DFT results

At the PBEsol + harmonic transition-state theory on rescaled r2SCAN geometries and vibrations level, an additional S atom in a-Ti35Al15N50 (mean over cells, no tunneling) (remark: not checked against measurements; a site's energy may be too low, if the glass itself settled; the glass itself settled at a saddle, which makes this unsure; a most stable site has a host atom moved to another place, and a lower one may have been missed; an unconverged hop may be higher; the glass itself settled at a site, which makes this unsure; one hop may have a higher saddle; mostly host atoms move at a saddle, so the prefactor is poor; for H in metallic glasses such barriers are mostly above the measured ones; a learned potential made the glass; may be off by several orders of magnitude) shows a log₁₀ D (D in m²/s) at 25 °C of -81.3, a log₁₀ D (D in m²/s) at 100 °C of -66.3 and a log₁₀ D (D in m²/s) at 400 °C of -39.8.